Crystal; Symmetry; System; Theory; Result
AlBN2; #31; at 4 GPa; r2SCAN meta-GGA; "lowest zone-center optical phonon frequency (negative if imaginary) 296.0 cm⁻¹; orientation-averaged phonon thermal conductivity at room temperature 74.53 W/(m K); directionally averaged lattice thermal conductivity at room temperature without isotope scattering 76.26 W/(m K)"
CuNbO3; #12; -; HSE06 hybrid DFT; lowest zone-center optical phonon frequency (negative if imaginary) 41.93 cm⁻¹
Mg2Pd2Sn; Immm; -; BEEF-vdW; lowest zone-center optical phonon frequency (negative if imaginary) 45.74 cm⁻¹
MgZn2S3; #157; -; DFT (PBEsol); "lowest zone-center optical phonon frequency (negative if imaginary) 71.03 cm⁻¹; orientation-averaged phonon thermal conductivity at room temperature 13.43 W/(m K); lattice thermal conductivity perpendicular to the c axis at room temperature 13.49 W/(m K); κ_L along the c axis at room temperature 13.29 W/(m K); directionally averaged lattice thermal conductivity at room temperature without isotope scattering 13.84 W/(m K)"
Zr4AgGa; #97; -; DFT (PBEsol); lowest zone-center optical phonon frequency (negative if imaginary) 96.42 cm⁻¹
AgAu5Zn2; I4/mmm; -; PET-MAD-S 1.6 (machine-learned potential); lowest zone-center optical phonon frequency (negative if imaginary) 27.79 cm⁻¹
ZnRh2In; #225; on the lattice of FeRh2In; MACE-MPA-0 (machine-learned potential); lowest zone-center optical phonon frequency (negative if imaginary) 151.6 cm⁻¹
HfPtZn2; #216; -; HSE06 hybrid DFT; lowest zone-center optical phonon frequency (negative if imaginary) 106.2 cm⁻¹
Ag2ZnGeS4; #7; on the lattice of Ag2ZnSiS4; r2SCAN meta-GGA; "lowest zone-center optical phonon frequency (negative if imaginary) 31.40 cm⁻¹; average electronic part of the relative permittivity 6.368; long-wavelength refractive index n_∞ averaged over polarisation directions 2.524"
NiPt; #166; +2.25% biaxial strain in the (10-10) plane; CHGNet 0.3.0 (machine-learned potential); lowest zone-center optical phonon frequency (negative if imaginary) 52.19 cm⁻¹
CuCd2GaSe4; #82; -3.6% biaxial strain in the (110) plane; DFT (PBEsol); lowest zone-center optical phonon frequency (negative if imaginary) 39.37 cm⁻¹
LaCu4In2; I4/mmm; -; PET-MAD-S 1.6 (machine-learned potential); lowest zone-center optical phonon frequency (negative if imaginary) 13.02 cm⁻¹
ordered CuAl0.5Ga0.5Se2; #82; -; HSE06 hybrid DFT; lowest zone-center optical phonon frequency (negative if imaginary) 63.38 cm⁻¹
AlP; #136; -; HSE06 hybrid DFT; lowest zone-center optical phonon frequency (negative if imaginary) 53.63 cm⁻¹
K2LiScI2Br4; I4/m; -; r2SCAN meta-GGA; "lowest zone-center optical phonon frequency (negative if imaginary) 14.37 cm⁻¹; average electronic part of the relative permittivity 3.467; long-wavelength refractive index n_∞ averaged over polarisation directions 1.862; signed birefringence (n_ε − n_ω) 0.049"
Ni4Au; #12; on the lattice of Pt4Au; EAM (force field); lowest zone-center optical phonon frequency (negative if imaginary) 22.36 cm⁻¹
NbTi5C3N3; #99; -; DFT (PBEsol); "lowest zone-center optical phonon frequency (negative if imaginary) 131.3 cm⁻¹; 300 K lattice-scattering resistivity in the basal plane 20.25 μΩ-cm; phonon-limited resistivity along the c axis at room temperature 23.59 μΩ-cm; EPC constant λ 0.610; mean free path l_e of conduction electrons at room temperature 4.838 nm"
Ga4NP2Sb; #156; -2% uniaxial strain along [1-100]; DFT (PBEsol); lowest zone-center optical phonon frequency (negative if imaginary) 40.26 cm⁻¹
HfNbIn; I4mm; -; HSE06 hybrid DFT; lowest zone-center optical phonon frequency (negative if imaginary) 138.0 cm⁻¹
H5NCl2; #44; -; PET-MAD-S 1.6+D3(BJ) (machine-learned potential); lowest zone-center optical phonon frequency (negative if imaginary) 87.81 cm⁻¹
Zn6InSn; #187; -; DFT (PBEsol); lowest zone-center optical phonon frequency (negative if imaginary) 23.04 cm⁻¹
Sr3STe2; #164; -; DFT-LDA; lowest zone-center optical phonon frequency (negative if imaginary) 70.62 cm⁻¹
N2O; #62; -; rVV10; lowest zone-center optical phonon frequency (negative if imaginary) 27.90 cm⁻¹
Cu2HgGeSTe2Se; Cm; -; HSE06 hybrid DFT; lowest zone-center optical phonon frequency (negative if imaginary) 24.95 cm⁻¹